compound & symmetry & system & theory & remark & result \\
\hline
Mn6SSe2Te3 & Pm & - & AM05 & not the ground state & density of states N(E) averaged over approximately E$_F$ ± 0.4 eV 0.567 states/eV per atom; spin polarization near the Fermi level -70.46 %; largest atomic spin magnetic moment 4.362 Bohr magnetons \\
orthorhombic MgHfNi$_2$ & Immm, orthorhombic & - & DFT-r2SCAN & - & density of states N(E) averaged over approximately E$_F$ ± 0.4 eV 0.653 states/eV per atom; maximum zone-centre vibrational frequency of the computational cell 305.7 cm^-1 \\
tetragonal Zr$_8$LiPdAg$_2$ & I4/mmm, tetragonal & +3% shear strain between [100] and [001] & r2SCAN+D3(BJ)-ATM & - & density of states N(E) averaged over approximately E$_F$ ± 0.4 eV 0.670 states/eV per atom; E$_{strain}$ 3.492 meV atom⁻¹; tangential stress 1.839 GPa \\
Y8Si5C & I-4 & +2.4% biaxial strain in the (001) plane, other dimensions held & DFT-r2SCAN & - & density of states N(E) averaged over approximately E$_F$ ± 0.4 eV 0.348 states/eV per atom; E$_{strain}$ 14.78 meV atom⁻¹; average in-plane stress (tensile positive) 3.943 GPa \\